In2Ga2NSb3 (P3m1) by MS-B86bl → computed band gap 0.00 eV
TlHfS2Cl (P2_1/m), +3% uniaxial deformation along [010], cell otherwise fixed by evGW@r2SCAN → computed band gap 3.09 eV